Simulation summary

[HSE06 on r2SCAN geometries] a-InGaO (In:Ga = 1:2), Ga atom (neighbours O at 1.95, 1.97, 1.98 and 2.12 Å; H at 1.59 Å; nearest metal Ga at 3.02 Å; 1.59 Å from the defect) at an O vacancy holding two H (charge 0; as two H on metals; the missing O was bonded to 3 Ga; nearest metals Ga at 1.9 Å, Ga at 2.3 Å, Ga at 2.4 Å, Ga at 2.9 Å and Ga at 3.0 Å) (remark: such values missed their lab check; a learned potential made the glass): ⁷¹Ga quadrupolar coupling constant C_Q = -24.2 MHz, η (EFG) = 0.63
[HSE06 on r2SCAN geometries] amorphous In-Ga oxide (In:Ga = 1:5), Ga atom (bonded to 4 O at 1.85 to 1.89 Å), defect-free, quenched sample 5 (remark: such values missed their lab check; a learned potential made the glass): ⁷¹Ga quadrupolar coupling constant C_Q = 13.7 MHz
[HSE06 on r2SCAN geometries] amorphous Ga2O3, Ga atom (bonded to 4 O at 1.82 to 1.96 Å), defect-free, quenched sample 7 (remark: such values missed their lab check; a learned potential made the glass; the sign means little, as η is near 1): ⁷¹Ga quadrupolar coupling constant C_Q = 26.8 MHz
[LAK on r2SCAN geometries] a-GaZnO (Ga:Zn = 5:1), Ga atom (bonded to 5 O; 3.78 Å from the defect) at an O vacancy with one H 2.2 Å away (charge -1; as H on metal; the missing O was bonded to 2 Ga and 1 Zn; the metals nearest to the vacant site are Ga at 1.6 Å, Ga at 1.7 Å, Zn at 2.4 Å, Ga at 3.0 Å and Ga at 3.1 Å) (remark: such values missed their lab check; a learned potential made the glass; metals trap two of the electrons): ⁷¹Ga quadrupolar coupling constant C_Q = 16.7 MHz
[HSE06 on r2SCAN geometries] a-GaZnO (Ga:Zn = 2:1), Ga atom (bonded to 5 O; 3.60 Å from the defect) at an O vacancy holding one H (charge +1; as H on metal; the missing O was bonded to 2 Ga and 1 Zn; nearest metals Ga at 1.7 Å, Zn at 1.8 Å, Ga at 3.0 Å, Zn at 3.3 Å and Ga at 3.5 Å) (remark: such values missed their lab check; a learned potential made the glass; the sign means little, as η is near 1): ⁷¹Ga quadrupolar coupling constant C_Q = -11.8 MHz
[HSE06 on r2SCAN geometries] amorphous oxide with a metal composition of In:Ga:Zn = 1:4:1, Ga atom (bonded to 4 O; 3.90 Å from the defect) at an O vacancy (charge +2; the missing O was bonded to 1 In, 1 Ga and 1 Zn; nearest metals Zn at 2.2 Å, In at 2.4 Å, Ga at 2.7 Å, Ga at 3.2 Å and Ga at 3.8 Å) (remark: such values missed their lab check; a learned potential made the glass): ⁷¹Ga quadrupolar coupling constant C_Q = -8.9 MHz